First-principles data

Crystal  Space group  Case  Method  Remark  Result
anatase TiO2 with 2 Er for Ti and 1 O vacancy in 16 formula units  -  lowest arrangement found, stress-free, space group P1, the ideal anatase cell's axes a ≤ b, single domain at 0 K and fixed strain  GGA-PBEsol  the same calculation in r2SCAN+rVV10 missed its lab check; the anatase cell is probably only metastable; functionals disagree on whether it's polar; the cell is polar, so this may be a frozen ferroelectric's response  static relative permittivity εr (lowest principal value) 24.9; intermediate principal value of the static permittivity tensor 47.7; largest principal component of the total (electronic + ionic) static dielectric tensor 56.3
aqueous Si(OH)3-F + H2O reaction (Si–F cleavage assisted by H3PO4)  -  1 M etchant, 3 more waters treated explicitly, associative channel  ωB97M-V/SMD//B3LYP-D4  this method missed its lab check  Eel(product complex) − Eel(separated reactants) -18.0 kJ/mol
gaseous PH3  -  name: phosphine  binary-encounter-Bethe (BEB) theory on Hartree-Fock orbitals with an ωB97M-V threshold  not checked against measurements  total electron ionization cross section at 12 eV 0.253 Å²; total electron ionization cross section at 15 eV 0.863 Å²; total electron ionization cross section at 20 eV 2.17 Å²; total electron ionization cross section at 30 eV 3.76 Å²; total electron ionization cross section at 50 eV 4.79 Å²; total electron ionization cross section at 70 eV 4.82 Å²
alpha-quartz SiO2  P3221  Ge on Si's site next to N on O's site, charge +1, spin 1, about C1 symmetry, nucleus: N with 1 Si at 1.81 Å and 1 Ge at 1.90 Å, part of the defect and with the most spin  HSE  -  ¹⁴N Fermi contact hyperfine constant 29.0 MHz; dipolar hyperfine coupling T of ¹⁴N (A∥ = A_iso + 2T) -22.1 MHz; ¹⁴N nuclear quadrupole coupling constant -4.15 MHz; quadrupole asymmetry parameter 0.02; Voronoi spin population of the atom 1.801 electrons; spin-up minus spin-down s occupation in the atom's PAW sphere 0.044 electrons
an adatom of O on free-standing monolayer phosphorene  -  -  r2SCAN+rVV10  not checked against measurements  neutral defect formation energy referenced to O2 gas -2.23 eV
a-SiN:H with 20 at.% H (Si44N62H26 model)  -  one NO molecule, saddle point at a single cell's diffusion bottleneck, whose center is 0.99 Å from the closest atom of the guest-free glass, closest contact d(N–Si) = 1.99 Å  r2SCAN+rVV10  the glass is a bond-switching model; the search can miss sites where the gas takes an electron or reacts; for the intact gas, which may also react with the glass; the gas reacts beyond the saddle; the gas is partly an ion, which semilocal DFT favours; some of the gas's spin passes to the glass  guest harm. vib. freq. (highest, glass fixed) 1720 cm^-1; 2nd largest harmonic wavenumber of the guest species with the host immobilized 440 cm^-1; 3rd highest harmonic frequency of the guest (host atoms fixed) 380 cm^-1; 4th highest harmonic frequency of the guest (host atoms fixed) 320 cm^-1; 5th highest harmonic frequency of the guest (host atoms fixed) 310 cm^-1
clean (110) facet of W  -  reaction Hf(NMe2)4 → Hf(NMe2)3* + NMe2* (Hf(NMe2)4 = tetrakis(dimethylamido)hafnium) at a full inhibitor layer of butanethiol (bound by BuSH → C4H9* + S* + ½ H2; 2.7 per nm²), less one molecule per cell,, 1.48 nm² surface unit cell, gas-phase pressure of 10 Pa  transition-state theory on rev-vdW-DF2//r2SCAN+rVV10  not checked against measurements; with estimated vibrations  log10 of the forward rate constant from the adsorbed state (s⁻¹) at 250 °C 6.2
AlN(0001), with NH2 on three in four of the top Al atoms and NH3 on the rest  -  reaction N-H* + Ru(PhEt)(Et-chd) → N-Ru(Et-chd)(PhEt·H)* (Ru(PhEt)(Et-chd) = (1-ethyl-1,4-cyclohexadiene)(ethylbenzene)ruthenium), 1.00 nm² cell  optB88-vdW//r2SCAN+rVV10  r2SCAN+rVV10 missed its lab check on barriers; a lower path may exist; crowded by its periodic images; the polar slab has an unscreened field  ΔE‡ (from the adsorbed state) 3.02 eV; apparent barrier (transition state vs. separated reactants) 1.86 eV
O vacancy in the vicinity of the a-InGaZnO4/a-SiO2 interface (model no. 2)  -  interface 1, depth 2.9 Å into a-SiO2, 2 silicon neighbors  HISS  one site in one model; shallow levels aren't counted; includes a wider rearrangement of the stack; the carrier is trapped on other atoms nearby  energetically favored charge state with the Fermi level at the top of the valence band of amorphous InGaZnO4 2 e; q(EF = E_CBM), a-InGaZnO4 0.00 e
3C-SiC  F-43m  Mn on Si's site, charge +1, 2 unpaired electrons, no free-carrier scattering  HSE06 (partly with r2SCAN force constants) + T-matrix and Boltzmann transport  the same calculation in r2SCAN missed its lab check on dopants that give free carriers; the defect's scattering is probably a little low; leaves out scattering by the defect's spin or reorientation; may not be converged in the phonon mesh; from a small supercell, whose images affect the defect strongly  concentration of defects at which the phonon thermal conductivity at 300 K falls by 10% 5.6e+18 per cm³; concentration of defects at which the phonon thermal conductivity at 300 K falls by 50% 1.1e+20 per cm³
the third intermediate in the aqueous cleavage of the Si-O bond of Si(OH)2(O⁻)-OSiH3 (a cluster model of SiO2 in an alkali) by water (helped by H3PO4)  -  3 further explicit waters, etchant at 1 mol/L, associative path; at this point: adduct  ωB97M-V/SMD//B3LYP-D4  -  Wiberg bond order (WBO) of the silicon–oxygen bond to the leaving group 0.35; partial charge on the central Si from IAO population analysis 1.87 e; IAO partial charge of the leaving oxygen atom -0.85 e
beta-Si3N4  P63/m  Hg on Si's site, net spin 1 μB at charge -1 and 0 μB at charge -2  r²SCAN  such energies were too low in their lab check  Eem for electron capture at q = -1 (vertical, if radiative) 3.35 eV; optical ionization energy (vertical) for electron detrapping from charge -2 4.31 eV; vertical emission energy for radiative capture of a hole by the defect in charge state -2 0.68 eV; vertical photoionization energy for hole emission from charge state -1 1.64 eV
model of the native oxide film on cobalt, wurtzite CoO(0001) with bridging OH at a surface density of 5.7 nm⁻²  -  reaction MoOF4 → MoOF3* + F*, 1.40 nm² surface unit cell, gas-phase pressure of 10 Pa  transition-state theory on HSE06-D3(BJ)//r2SCAN+rVV10  r2SCAN+rVV10 missed its lab check on sticking probabilities; a higher saddle may lie on the way; other bonds change too  log10(k_−1/s⁻¹) for the reverse step at 250 °C 8.6
amorphous In-Ga-Zn-O (In:Ga:Zn = 1:3:2)  -  O atom (neighbours Ga at 1.83 Å (which has 4 O), Ga at 1.84 Å (4 O)), sample 3, generated by quenching, no defect introduced, smeared by 1 eV, energy axis anchored to the peak position measured for ZnO  r2SCAN with half a core hole  not checked against measurements; a learned potential made the glass  X-ray absorption cross-section σ at O K-edge peak 1 of 2 1.11 Mb; oxygen K-edge photoabsorption cross section at peak 2 of 2 0.89 Mb
polar o-HfO2 with 6.25% of the cations replaced by Al, placed by filling adjacent cation planes normal to its b axis in turn, and 1.56% of the O sites vacant for compensation  -  no applied stress, Hf30Al2O63 model cell, single-domain crystal, axis convention: 1 the longest axis, 3 parallel to P on the fluorite-referenced branch  GGA-PBEsol  not checked against measurements  second-order elastic constant C11 319 GPa; second-order elastic constant C22 382 GPa; second-order elastic constant C33 382 GPa; second-order elastic constant C23 125 GPa; second-order elastic constant C13 93 GPa; second-order elastic constant C12 127 GPa
gaseous BOCl2  -  name: dichlorooxoboron  r2SCAN-D4//ωB97X-D3(BJ)  not checked against measurements  adiabatic ionisation energy to the rearranged cation 10.88 eV; vertical EA 3.33 eV; adiabatic EA 3.91 eV; E(neutral) − E(anion) at the anion's equilibrium geometry 4.41 eV
clean (111) facet of Cu  -  (cyclopentadienyl)tris(dimethylamido)hafnium adsorbed on a full inhibitor layer of benzenethiol (bound by PhSH → C6H5S* + ½ H2; 5.4 per nm²), less one molecule per cell,, surface cell area 1.48 nm²  r2SCAN+rVV10  not checked against measurements  molecular ΔE_ads (negative for binding) -0.69 eV
two-layer WSe2/MoSSe heterostack (bottom to top: WSe2, then Se-Mo-S, on sites AbA BaB)  -  stacking sequence read from the bottom up, capital letters denote anions, lattice-matched by strain  DFT-LDA  not checked against measurements  VB edge position relative to E_vac on the upper side -5.997 eV; conduction-band minimum (CBM) measured from the upper-surface vacuum level -4.779 eV
monoanion [Cu(C4H5NO4)(H2O)]⁻ in water solution  -  T-shaped, singlet, ligand bound by 1 amine N and 1 carboxyl O; ligand, in any protonation state: iminodiacetate  B3LYP-D4/C-PCM with 12 explicit outer waters  -  average Cu–N(amine) bond length 1.977 Å; Cu–O(ligand carboxyl) bond distance (mean) 2.429 Å; mean Cu–O(water) bond distance 1.956 Å; no. of H-bonds donated to outer H₂O 2; number of H-bonds accepted from outer-shell waters 9
one yttrium atom on a suspended hexagonal BN single layer with a four-atom nanopore centred on a missing B site, its three neighbours also missing  -  TS for passing through the sheet  r2SCAN+rVV10  -  atom–sheet distance, measured from the sheet's mid-plane 0.00 Å; Bader effective charge of Y, positive for electron loss 1.61 e; Hirshfeld atomic spin moment, Y 0.28 μB; total magnetization 1 μB; d_min(Y–B) 2.37 Å; d_min(Y–N) 2.57 Å
a shorted capacitor of wurtzite GaN (0001) between N-ended MoN(0001) electrodes  -  8 cation planes thick, NiAs-type MoN strained to fit the film, abrupt single-domain model  PBEsol on r2SCAN+rVV10 geometries  the same calculation in HSE06 missed its lab check; an electrode reconstructed; carriers spilled into the film in r2SCAN+rVV10, so barriers and fields reflect a pinned band edge, not the interface; in GaN, electron barriers came out too high and hole barriers too low  electron barrier Φe at the interface with negative bound polarization charge -0.86 eV; conduction-band offset from the electrode Fermi level (P toward the interface) 1.31 eV; hole SBH at the interface on the tail side of the polarization vector 2.71 eV; hole barrier height for polarization directed toward the interface 0.54 eV
amorphous SiOₓ with x = 1.75 (modelled as Si40O70)  -  one Ar atom, at one cell's bottleneck, in a ring of 7 Si and 6 O atoms, centred 2.17 Å from the nearest atom of the undisturbed glass, closest contact Ar to O 2.62 Å  transition-state theory on r2SCAN+rVV10  not checked against measurements; the glass is a bond-switching model; uncertain by an order of magnitude or more; a real film may be far more permeable  log10 permeability coefficient (mol m⁻¹ s⁻¹ Pa⁻¹) for that cell at 200 °C, dilute gas -29.4; log10 permeability coefficient (mol m⁻¹ s⁻¹ Pa⁻¹) for that cell at 400 °C, dilute gas -24.9; log10 permeability coefficient (mol m⁻¹ s⁻¹ Pa⁻¹) for that cell at 900 °C, dilute gas -20.3
rhombohedral IGZO (ZnInGaO4)  R3m  interstitial Li atom (Li_i), under the most favourable growth conditions for the dopant, Δμ_Li = -1.93 eV relative to the elemental phase  r2SCAN with HSE06 band edges + a hydrogenic model with r2SCAN's band mass  a lower state may be missing; not checked against measurements  formation energy (charge 0, Fermi level at VBM) 1.27 eV
TaV2 Laves phase  Fd-3m  crystal structure from r2SCAN  HSE06 + Boltzmann transport with a constant mean free path  not checked against measurements  transverse orbital magnetoresistance ratio averaged over three axes for field times mean free path of 100 T nm 3.4 %; transverse orbital magnetoresistance ratio averaged over three axes for field times mean free path of 1000 T nm 69 %; longitudinal orbital MR (three-axis average, field × mean free path = 100 T nm) 1.4 %; longitudinal orbital MR (three-axis average, field × mean free path = 1000 T nm) 18 %
gaseous RhCp(CO)(OH2)  -  name: aqua(carbonyl)(cyclopentadienyl)rhodium  binary-encounter-Bethe (BEB) theory on Hartree-Fock orbitals with an ωB97M-V threshold  not checked against measurements; Hartree-Fock's electronic state may differ from DFT's  k_ion (Maxwellian electrons, kBT = 2 eV) 1.4e-15 m³/s; k_ion (Maxwellian electrons, kBT = 3 eV) 7.4e-15 m³/s; k_ion (Maxwellian electrons, kBT = 5 eV) 3.5e-14 m³/s; k_ion (Maxwellian electrons, kBT = 10 eV) 1.6e-13 m³/s
6-atom tungsten nucleus on clean TiN(111) (Ti-terminated)  -  putative global minimum, unreacted with the surface  GGA-PBEsol  the same calculation in r2SCAN+rVV10 missed its lab check; includes a change of the slab's own moment; a larger cell may hold a lower, longer shape; the program warned about an electronic state; the slab's magnetism may be an artefact  binding energy per atom relative to isolated adatoms (positive = bound) 1.41 eV; E_detach (one atom to an isolated adatom) 1.87 eV
antiparallel bilayer of HfSe2 with its upper layer shifted 5/12 of the cell's long diagonal from AbC CbA stacking  -  at -2% biaxial strain, sites lettered from the bottom, anions in capitals, AbC AcB is at 1/3  r2SCAN+rVV10  not checked against measurements  stacking energy with respect to AbC AcB 7.04 meV per unit cell; interlayer distance between facing atomic planes 3.237 Å; potential step (top vacuum minus bottom vacuum) 49.0 mV
shorted Hf0.5Zr0.5O2 FeCAP (Pca21 phase, (001) orientation) with TaN(110) on both sides  -  8 cation layers, ordered alloy, rock-salt TaN strained to match the film, abrupt interfaces, single domain, polarization referenced to cubic fluorite  r2SCAN+rVV10  the same calculation in HSE06 missed its lab check  electron barrier Φe at the interface with negative bound polarization charge 1.64 eV; conduction-band offset from the electrode Fermi level (P toward the interface) 0.97 eV; hole SBH at the interface on the tail side of the polarization vector 2.95 eV; hole barrier height for polarization directed toward the interface 3.63 eV
rhombohedral perovskite lanthanum aluminium oxide  -  Cl_i diffusion, path: the lowest for long-range travel, charge +1  GGA-PBEsol  rough, as the host's stress is far from linear; a rival form or path lies close; depends on the cell's size; not checked against measurements  lowest principal value of the elastic dipole difference, saddle point minus orientation-averaged ground state (positive = expansive) -12.1 eV; middle principal value of the elastic dipole difference between the transition state and the orientational average of the ground state, positive for expansion -6.9 eV; highest principal value of the activation elastic dipole tensor (saddle point minus orientation-averaged ground state, positive for expansion) 17.5 eV
Al(CH3)3Cl* + RuCl3* → Al(CH3)2Cl* + Ru(CH3)Cl3* step on the (100) surface of RuAl with Al termination  -  -  r2SCAN+rVV10//rev-vdW-DF2  this method puts whole depositions too far uphill; an adsorbate has partly split; a bond is so stretched that an adsorbate may be little more than its pieces  ΔrE for separately adsorbed species -0.58 eV
EtNH2 adsorbed on bare anatase TiO2(101)  -  coverage 0.86 per nm², intact  ωB97M-V//r2SCAN+rVV10  -  adsorption energy E_ads (negative = exothermic) -1.53 eV
gas-phase fragmentation of the AsF2⁻ anion to F⁻ and neutral AsF  -  -  ωB97M-V//ωB97X-D3(BJ)  not checked against measurements  dissociation energy at 0 K 2.40 eV